First-principles data

V2MnPd8(001) slab [C2/m], 11.7-Å-thick slab by LDA → work function 4.4 eV